Simulation summary

Pd2Si on ZnS(001) by r2SCAN meta-GGA → interface energy E_int 1.36 J/m^2
413 MAX phase AlTi4N3 (0001)/cubic BaZrO3 (100) interface by r²SCAN+rVV10 → shortest interatomic distance across the interface 2.01 Å, interface dipole barrier 2.60 eV
cubic ZnGa2O4 (111)/hexagonal K3Bi (0001) stack by r²SCAN+rVV10 with HSE06 band edges → valence band offset Ev(ZnGa2O4) − Ev(K3Bi) -3.50 eV, conduction band offset Ec(ZnGa2O4) − Ec(K3Bi) 0.752 eV
P63/mmc Ti(10-11) on I4/mcm AgAuF4(100) by r²SCAN+rVV10 with HSE06 band edges (remark: this method failed a lab check: a barrier's change between two metals on one substrate) → n-type Schottky barrier height 0.490 eV, p-type Schottky barrier height 1.81 eV
orthorhombic LiC (101)/tetragonal AlInP2 (100) [zincblende (110)] interface by r²SCAN+rVV10 → interface separation energy 0.961 J/m^2, shortest interatomic distance across the interface 2.00 Å, interface dipole barrier -2.23 eV
ZrS2 monolayer contacted by NiAl (110) by r²SCAN+rVV10 → rigid work of separation 0.897 J/m^2, interfacial spacing 2.24 Å, work function Φ of the contact 4.90 eV, ΔE_vac on adding the sheet 0.273 eV
ZnCdTe (Zn content 62.5%)–ZnMgTe (Zn content 75%) heterointerface grown on Zn0.75Cd0.25Te(001) by HSE06 + SOC → conduction band offset Ec(Zn0.75Mg0.25Te) − Ec(Zn0.625Cd0.375Te) 0.276 eV, valence band offset Ev(Zn0.625Cd0.375Te) − Ev(Zn0.75Mg0.25Te) 0.212 eV, computed Eg(Zn0.625Cd0.375Te) 1.62 eV, computed Eg(Zn0.75Mg0.25Te) 2.11 eV
cubic Ca3SnO (100)/rock-salt LiI (100) interface by r²SCAN+rVV10 → interface separation energy 0.445 J/m^2, shortest interatomic distance across the interface 1.78 Å, interface dipole barrier -0.0286 eV
P21/c Ba2Bi2O5(10-1) on R-3m Sb2Te3(0001) by r²SCAN+rVV10 → interface separation energy 0.293 J/m^2, shortest interatomic distance across the interface 3.12 Å, interface dipole barrier -0.573 eV
R-3m NaHoS2(0001) on P-3m1 MgAl2C2(0001) by r²SCAN+rVV10 with HSE06 band edges (remark: 4f levels left out) → valence band offset Ev(NaHoS2) − Ev(MgAl2C2) -0.0682 eV, conduction band offset Ec(NaHoS2) − Ec(MgAl2C2) 0.516 eV
cubic GeTe (110)/tetragonal Ba3SiO5 (112) interface by r²SCAN+rVV10 → interface separation energy 0.547 J/m^2, shortest interatomic distance across the interface 1.85 Å, interface dipole barrier 2.15 eV
rhombohedral HgIn (01-12)/fcc Cu (100) interface, fit 3 by r²SCAN+rVV10 → interface separation energy 2.11 J/m^2, shortest interatomic distance across the interface 2.64 Å, interfacial contact potential -0.448 eV
Zr2MoIn [Fm-3m] by r2SCAN meta-GGA → mass density 8.03 g/cc, ΔE vs. competing phases 103 meV atom⁻¹, energy of cohesion 5.04 eV/atom, N(EF) 0.57 per eV per atom
γ′-Cu3Al (001)/tetragonal Zn3P2 (001) by r²SCAN+rVV10 with HSE06 band edges (remark: this method failed a lab check: a barrier's change between two metals on one substrate) → n-type Schottky barrier height 0.786 eV, p-type Schottky barrier height 0.385 eV
cubic LaH2 (110)/orthorhombic Sb2Se3 (100) by r²SCAN+rVV10 with HSE06 band edges (remark: this method failed a lab check: a barrier's change between two metals on one substrate) → n-type Schottky barrier height 0.989 eV, p-type Schottky barrier height 0.352 eV
L12 ThRh3 (110)/cubic LaSn3 (110) interface by r²SCAN+rVV10 → interface separation energy 3.28 J/m^2, shortest interatomic distance across the interface 2.53 Å, interfacial contact potential 0.0184 eV
a-HfO2 with a RhSb overlayer by r2SCAN meta-GGA (remark: a learned potential made the glass; this method failed a lab check: effective work function on HfO₂) → eWF 4.76 eV
Ni2Ir [Cmcm] by r²SCAN+rVV10 → work of adhesion Wad on MgO(001) (r2SCAN+rVV10) 1.73 J/m^2, γ_int with MgO(001) (r2SCAN+rVV10) 2.53 J/m^2, wetting ratio with the (001) surface of MgO calculated using r2SCAN with rVV10 nonlocal correlation 0.29
zinc-blende BeTe (110)/hexagonal GaS (0001) interface by r²SCAN+rVV10 → interface separation energy 0.177 J/m^2, shortest interatomic distance across the interface 3.69 Å, interface dipole barrier -0.0296 eV
tetragonal ZnGeP2 (110)/cubic LaAlO3 (110) interface by r²SCAN+rVV10 → interface separation energy 1.44 J/m^2, shortest interatomic distance across the interface 1.89 Å, interface dipole barrier 1.69 eV
hexagonal LiO (0001)/tetragonal CuInS2 (101) stack by r²SCAN+rVV10 with HSE06 band edges → valence band offset Ev(LiO) − Ev(CuInS2) -0.340 eV, conduction band offset Ec(LiO) − Ec(CuInS2) 2.83 eV
MnNi2 [Immm], (130) surface by r2SCAN meta-GGA → surface energy per unit area 2.1 J/m^2
YAlO3 (100)–Ru (0001) interface by r²SCAN+rVV10 with HSE06 band edges → n-type Schottky barrier height 3.45 eV
hexagonal AuSn (10-10)/orthorhombic InGaN2 (010) [wurtzite (10-10)] interface by r²SCAN+rVV10 → shortest interatomic distance across the interface 2.15 Å, interface dipole barrier 0.0889 eV